Simulation summary

Formula & Symmetry & System & Method & Valence band maximum below the vacuum level [eV] \\
\hline
monoclinic Li$_6$NaO$_8$RbSi$_2$ & C2/m, monoclinic & (100) surface plane, terminated by Rb over 2 O, from the bulk band edges & HSE06 & 4.77 \\